Computed values

interstitial carbon at the coincidence boundary between RuAl(110) and the Ta-terminated (0001) surface of WC-type TaN, one solute per 1.51 nm² of interface, lattice-matched at 6:10 surface cells with a 24.7° twist, mismatch strain of 1.6% and -0.5% taken up by TaN; r2SCAN (remark: not checked against measurements; an idealized interface, with no sites tried inside the TaN; a lower, rearranged form isn't counted; the host has moments that may be an artifact; the conductor would break within itself first); free-surface segregation energy from an interstitial site in bulk RuAl (negative if bound), solute on the RuAl fracture surface -1.04 eV